Crystal & Symmetry & Case & Theory & Remark & Energy of substitution [eV] \\
\hline
K3 Nb1 O9 Ta2 & P4/mmm, tetragonal & F(O) (site 2 of 4), 1 in 36 & revPBE & - & -0.91 \\
Ge3 N8 Si3 & R3̄m, rhombohedral & Bi(Ge), 1 in 6 & PET-OMat-S (machine-learned potential) & - & 5.17 \\
Ag1 Li1 & R3̄m, rhombohedral & Zn(Li), 1 in 16 & PBE & - & -0.03 \\
A15 Ti3Ir & Pm-3n & Ni substituting for Ir, 1 in 8 & PBEsol & doubtful: it includes the strain energy of another functional's geometry & 1.58 \\
Mg1 O6 Sn2 Zn1 & R3, rhombohedral & Al(Sn) (site 2 of 2), 1 in 8 & PBE & doubtful & -1.38 \\
B3As2Sb & Imm2 & Ge substituting for As, 1 in 10 & MACE-MPA-0 (machine-learned potential) & - & 0.70 \\
Mo1 S1 Se1 & P6̄m2, hexagonal & P(Se), 1 in 8 & r2SCAN+D3(BJ) & - & 1.41 \\
Ga1 In2 Te3 & P3̄m1, trigonal & Si(Ga), 1 in 4 & PET-OMat-S (machine-learned potential) & - & 0.88 \\
Ge1 O8 Zr3 & I4̄2m, tetragonal & Ta(Zr) (4-fold site), 1 in 6 & SevenNet-l3i5 (machine-learned potential) & - & 1.95 \\
C1 N1 Ti2 & I4₁/amd, tetragonal & As(N), 1 in 8 & MACE-MPA-0 (machine-learned potential) & - & 5.14 \\
body-centered tetragonal ZnO & - & P(O), 1 in 16 & SevenNet-l3i5 (machine-learned potential) & - & 3.90 \\
Ba1 O6 Sr1 Ti2 & P4mm, tetragonal & Pb(Sr), 1 in 4 & PBE & - & 4.25 \\
sillimanite (Al₂SiO₅) & - & Sn(Al) (4-fold site), 1 in 8 & PBEsol & doubtful & 6.23 \\
As4 Be2 Ge1 Si1 & I4̄, tetragonal & Al(Si), 1 in 5 & MACE-MPA-0 (machine-learned potential) & - & -0.28 \\
Sb2 Se1 Te2 & C2/m, monoclinic & Bi(Te) (6-fold site), 1 in 12 & r2SCAN+D4 & doubtful: it includes the strain energy of another functional's geometry & 1.18 \\
Ge1 Mg1 P2 & I4̄2d, tetragonal & Bi(Ge), 1 in 8 & BLYP & doubtful: it includes the strain energy of another functional's geometry & 1.42 \\
γ-P3N5 & Imm2 & Si substituting for P (4-fold site), 1 in 12 & PBEsol & - & 0.46 \\
Pt2S2SeTe & Pm & Br substituting for Te, 1 in 4 & PBE+D3(BJ) & - & 0.34 \\
In1 N4 Sc3 & Cmmm, orthorhombic & Sn(In), 1 in 4 & PBE & doubtful: it includes the strain energy of another functional's geometry & 0.92 \\
Al4PAs3 & Pmm2 & Pb substituting for Al (next to 4 As), 1 in 16 & PBEsol & - & 2.10 \\
sinoite (Si₂N₂O) & - & Ge(Si), 1 in 12 & MACE-MPA-0 (machine-learned potential) & - & 2.85 \\
Mo4 S1 Se7 & P3m1, trigonal & As(Se) (site 7 of 7), 1 in 21 & PBE+D3(BJ) & - & 1.49 \\
B1 AgBr & - & S(Br), 1 in 16 & optB88-vdW & doubtful: it includes the strain energy of another functional's geometry & 1.30 \\
Co1 Ni1 Pd1 Si6 & P3m1, trigonal & Ru(Ni), 1 in 4 & r²SCAN & - & -0.16 \\
Pb2 S1 Se1 & R3̄m, rhombohedral & Bi(Pb), under +1.5% of biaxial strain in the (0001) plane ({111} on the underlying cubic axes), 1 in 14 & PBEsol & doubtful & 0.35 \\
Mg3P2 & Ia-3 & Te substituting for P (site 1 of 2), 1 in 16 & PBE & doubtful: it includes the strain energy of another functional's geometry & 1.56 \\
6H-LiBa₃Ru₂O₉ & - & Mo(Ru), 1 in 4 & r²SCAN & not the ground state; doubtful: it includes the strain energy of another functional's geometry & -4.98 \\
Al3 N1 O3 & R3̄m, rhombohedral & Ge(N), 1 in 4 & MACE-MPA-0+D3(BJ) (machine-learned potential) & - & 9.74 \\
Ga3 In1 Se4 & P3m1, trigonal & Zn(Ga) (site 3 of 3), 1 in 12 & PBE+D3 & doubtful: it includes the strain energy of another functional's geometry & 0.62 \\
2H-AgInO₂ & P6₃/mmc, hexagonal & Sn(In), 1 in 8 & PET-MAD-S 1.6 (machine-learned potential) & - & 0.12 \\
Se & P3₁21, trigonal & Cl(Se), under -2.25% of biaxial strain in the (0001) plane, 1 in 27 & PBE & doubtful: it includes the strain energy of another functional's geometry & 0.43 \\
C1 Hf1 N1 Ti1 & P4mm, tetragonal & B(N) (next to 1 Hf and 5 Ti), 1 in 8 & PBEsol & - & 2.76 \\